formula	symmetry	case	functional	remark	result
amorphous SiO2 with 4.1 OH per 100 Å² of surface	-	reaction [C6H4N3]* + Mo(CO)6 → [C6H4N3]Mo(CO)5* + CO at a full inhibitor layer of benzotriazole (bound by benzotriazole + OH* → C6H4N3* + H2O; 2.1 per nm²), in-plane cell area 1.45 nm², pressure of the gas 10 Pa	transition-state theory on r2SCAN+rVV10	not checked against measurements; an unconfirmed saddle; one patch of a glass that a learned potential made; the slab has a lower form; with estimated vibrations	log10 of the net rate per site in s⁻¹ at 150 °C, ignoring competing reactions -11.2; log10 of the net rate per site in s⁻¹ at 250 °C, ignoring competing reactions -9.1; log10 of the net rate per site in s⁻¹ at 350 °C, ignoring competing reactions -7.7
TaCl5 on Ge(100)-(2×1) with each dimer atom capped by a single H	-	molecular adsorbate, areal density 0.78 nm⁻²	r2SCAN+rVV10	-	surface preparation energy (distortion to the adsorption geometry) 0.11 eV; deformation energy of the adsorbate 0.21 eV; interaction energy of adsorbate and substrate frozen in their adsorbed geometries -1.15 eV; E_ads,nl (nonlocal dispersion part of the adsorption energy) -0.45 eV; ΔZPE of adsorption 0.01 eV; highest-frequency harmonic mode of the adsorbate 399 cm-1
pristine Cu2O(111)	-	Cl atom (in Cl3Hf; bonded to Hf) of the adsorbed product of the step HfCl4 → HfCl3* + Cl*, adsorbed at an areal density of 0.81/nm²	r2SCAN+rVV10	another termination may be more stable; the surface is metastable, as it has a lower form; the product may have lower forms	Cl-Hf bond distance 2.35 Å; vertical offset Δz from the highest non-H atom of the pre-adsorption surface 3.7 Å
Σ = 57 (871)/[-111] symmetrical tilt boundary in BCC molybdenum	-	-	DFT (PBEsol)	not checked against measurements	W_sep 4.96 J/m²
monoclinic hafnia	P2_1/c	Sn–vacancy complex (SnHf–VO), charge +1, spin 1/2, on the O site with 3 Hf at a mean 2.08 Å, about C1 symmetry, nucleus: O with 4 Hf at 2.10 to 2.34 Å, 4.15 Å from the atom with the most spin	PBEsol on HSE06 geometries	this charge is never the stable one	isotropic ¹⁷O hyperfine constant A_iso -7.56 MHz; b(¹⁷O) in A∥ = a + 2b -2.00 MHz; electric quadrupole interaction constant eQV_zz/h of O-17 -1.08 MHz; Voronoi spin population of the atom 0.029 electrons
Al0.5Ga0.5N coherently grown on (0001)-oriented GaN	-	Ga atom (bonded to 4 N at 1.95 to 1.97 Å; 1.0 Å into the Al0.5Ga0.5N from the interface at the N face (000-1) of GaN) in a stack	HSE06 hybrid DFT	one small model of the interface; the alloy is an ordered stand-in	net charge on Ga from ground-state IAO population analysis 0.85 e
bare Cu(111)	-	reaction EtI → C2H4I* + H* (by C-H scission; EtI = iodoethane), 0.88 nm² cell, gas at 10 Pa	transition-state theory on rev-vdW-DF2//r2SCAN+rVV10	this method missed its lab check on sticking probabilities; a lower path may exist; assumes that the H is carried off; with estimated vibrations	log10 of the net rate per site in s⁻¹ at 150 °C, ignoring competing reactions -8.5; log10 of the net rate per site in s⁻¹ at 250 °C, ignoring competing reactions -6.6; log10 of the net rate per site in s⁻¹ at 350 °C, ignoring competing reactions -5.2; log10 of the net rate per site in s⁻¹ at 450 °C, ignoring competing reactions -4.2
GeO2/Ge(111)	-	Ge atom (bonded to 4 O at 1.72 to 1.74 Å; 3.6 Å into the amorphous GeO2 from the interface) in a stack	HSE06 ΔSCF	atoms' shifts narrowly missed their lab check; one small model of the interface; includes this model's interface dipole	Ge 2p XPS peak shift towards higher binding energy from the average position inside the elemental germanium 2.11 eV
amorphous InGaZnO4 with 6.9 OH per 100 Å² of surface	-	tetrakis(dimethylamido)hafnium adsorbed, 1.16 nm² periodic slab model	optB88-vdW//r2SCAN+rVV10	not checked against measurements; a lower, reacted state exists; one patch of a glass that a learned potential made; the slab has a lower form	E_ads of the molecule (negative = bound) -2.82 eV
a-InGaO (In:Ga = 1:5)	-	O atom (bonded to 3 Ga; 2.91 Å from the defect) at an O vacancy holding two H (charge 0; as two H on metals; the missing O was bonded to 3 Ga; nearest metals Ga at 2.0 Å, Ga at 2.0 Å, Ga at 2.5 Å, Ga at 3.2 Å and Ga at 3.6 Å)	LAK on r2SCAN geometries	such values missed their lab check; a learned potential made the glass	¹⁷O quadrupole coupling constant (C_Q) 4.47 MHz
pristine TiN(100)	-	TiI4 adsorbed, 1.16 nm² periodic slab model	rev-vdW-DF2//r2SCAN+rVV10	not checked against measurements	E_ads of the molecule (negative = bound) -3.84 eV
diamond cubic silicon	-	Al–Ni complex (Al_Si–Ni_i), charge 0, spin 1/2, about Cs symmetry, nucleus: Si with 1 Ni at 2.32 Å and 4 Si at 2.35 to 2.45 Å, 2.32 Å from the atom with the most spin	PBEsol on HSE06 geometries	the isotropic part lacks core polarization	isotropic HFCC of ²⁹Si -5.93 MHz; ²⁹Si anisotropic hyperfine parameter b (with A∥ = a + 2b) -7.15 MHz